First-principles data

| Crystal | System | Functional | d(Si-Si) of the new bond, product [Å] | d_Si-H (new bond, final state) [Å] |
|---|---|---|---|---|
| biaxially strained H-covered Si(001)-(2×1), ε = −3.0% | reaction Si2H6(g) + H* → SiH3* + SiH4(g) (exchange with a surface group; the molecule's Si atom gives one of its own H atoms to the leaving group, and takes the surface's) at a surface Si atom, cell cross-section 2.22 nm² parallel to the surface | r2SCAN+rVV10 | 2.35 | 1.49 |